First-principles data

r²SCAN+rVV10 predicts that monoclinic BaAg2SiSe2S2 in C2, #5 has a nearest neighbours (Si–S) of 2.13 Å, a nearest neighbours (Si–Se) of 2.28 Å, a nearest neighbours (Ag–S) of 2.50 Å and a nearest neighbours (Ba–S) of 3.31 Å.